Crystal & Space group & Case & Method & Remark & Δγ per 1% of sites (dilute random solution estimate) [mJ/m²] \\
\hline
Pt & Fm3̄m & Nb_Pt at the (111) CTB & DFT-r2SCAN & this method missed its lab check; the reference site may not be converged & -4.7 \\
Au & Fm3̄m & Y_Au at the (111) CTB & r²SCAN (VASP) & this method missed its lab check; no larger than its uncertainty & 0.2 \\
Os & P6₃/mmc & Te_Os at the (0001) I2 stacking fault & DFT-r2SCAN & this method missed its lab check; the reference site may not be converged & -61.0 \\